Simulation summary

| compound | symmetry | system | functional | theoretical band gap [eV] |
|---|---|---|---|---|
| La3Zn2Sn2 | Immm | - | HSE06 hybrid DFT | 0.0 |
| Ir4SbAs3Te4 | No. 1 | - | r²SCAN0 | 2.2 |
| Hf2Zr2Ir2CoNi | No. 115 | - | r2SCAN meta-GGA | 0.0 |
| (110) TiMoN surface | No. 109 | 7.4-Å-thick slab | r2SCAN meta-GGA | 0.0 |
| BaSrCrO4 | P21/m | (010) surface, 11.5 Å film | HSE06 hybrid DFT | 3.1 |
| (110) Pt4Pd5Zn surface | No. 47 | 9.0-Å-thick slab | HISS | 0.0 |
| Sc5ZrRu6 | No. 71 | - | HISS | 0.0 |
| Sc6ZnCd4Si | No. 38 | - | DFT (PBEsol) | 0.0 |